We ran anisotropic Eliashberg theory in r2SCAN on S3 Sc4 (Cmmm, no. 65) and found that its superconducting temperature by anisotropic Eliashberg theory in r2SCAN, with any correction for spin-orbit coupling is 0.3 K. We ran anisotropic Eliashberg theory in r2SCAN on Ti (R-3m) (spin-orbit: if heavy) and found that its superconducting temperature by anisotropic Eliashberg theory in r2SCAN, with any correction for spin-orbit coupling is 9.4 K. When B12 Ru5 Tc1 (P-62m, no. 189) (spin-orbit: if heavy) is calculated with anisotropic Eliashberg theory in r2SCAN, the superconducting temperature by anisotropic Eliashberg theory in r2SCAN, with any correction for spin-orbit coupling is 0.1 K. When Sc3O2S2 (P-6m2) is calculated with anisotropic Eliashberg theory in r2SCAN, the superconducting temperature by anisotropic Eliashberg theory in r2SCAN, with any correction for spin-orbit coupling is 0.8 K. When Be2 C2 Nb1 (P-3m1, no. 164) (spin-orbit: if heavy) is calculated with anisotropic Eliashberg theory in r2SCAN, the superconducting temperature by anisotropic Eliashberg theory in r2SCAN, with any correction for spin-orbit coupling is 6.0 K. When CaY2Se3 (P-3m1) is calculated with anisotropic Eliashberg theory in r2SCAN, the superconducting temperature by anisotropic Eliashberg theory in r2SCAN, with any correction for spin-orbit coupling is 1.2 K. We ran anisotropic Eliashberg theory in r2SCAN on Ba7 O6 (P-3m1, no. 164) (spin-orbit: if heavy) and found that its superconducting temperature by anisotropic Eliashberg theory in r2SCAN, with any correction for spin-orbit coupling is 0.0 K. We ran anisotropic Eliashberg theory in r2SCAN on B7 Be1 Mg4 (P-6m2, no. 187) (spin-orbit: if heavy) and found that its superconducting temperature by anisotropic Eliashberg theory in r2SCAN, with any correction for spin-orbit coupling is 26.7 K. We ran anisotropic Eliashberg theory in r2SCAN on Ag1 Be2 Cu3 (Imm2, no. 44) (spin-orbit: if heavy) and found that its superconducting temperature by anisotropic Eliashberg theory in r2SCAN, with any correction for spin-orbit coupling is 0.2 K. When Ag3 Cd4 Nb7 Ti2 (P4/mmm, no. 123) (spin-orbit: if heavy) is calculated with anisotropic Eliashberg theory in r2SCAN, the superconducting temperature by anisotropic Eliashberg theory in r2SCAN, with any correction for spin-orbit coupling is 12.4 K. When YMg4Zr4 (I4/mmm) (spin-orbit: if heavy) is calculated with anisotropic Eliashberg theory in r2SCAN, the superconducting temperature by anisotropic Eliashberg theory in r2SCAN, with any correction for spin-orbit coupling is 3.9 K. We ran anisotropic Eliashberg theory in r2SCAN on LiAl7 (Fm-3m) (spin-orbit: if heavy) and found that its superconducting temperature by anisotropic Eliashberg theory in r2SCAN, with any correction for spin-orbit coupling is 0.6 K. When Ag3 Cs7 (P-3m1, no. 164) (spin-orbit: if heavy) is calculated with anisotropic Eliashberg theory in r2SCAN (remark: relaxed again to a volume 9% larger than its try's), the superconducting temperature by anisotropic Eliashberg theory in r2SCAN, with any correction for spin-orbit coupling is 0.0 K. We ran anisotropic Eliashberg theory in r2SCAN on Ti3ON (R-3) (spin-orbit: if heavy) and found that its superconducting temperature by anisotropic Eliashberg theory in r2SCAN, with any correction for spin-orbit coupling is 8.2 K. We ran anisotropic Eliashberg theory in r2SCAN on Y6Al2BC (Fm-3m) (spin-orbit: if heavy) and found that its superconducting temperature by anisotropic Eliashberg theory in r2SCAN, with any correction for spin-orbit coupling is 2.2 K. We ran anisotropic Eliashberg theory in r2SCAN on Ag1 Be4 Cu5 (P4mm, no. 99) (spin-orbit: if heavy) and found that its superconducting temperature by anisotropic Eliashberg theory in r2SCAN, with any correction for spin-orbit coupling is 0.0 K.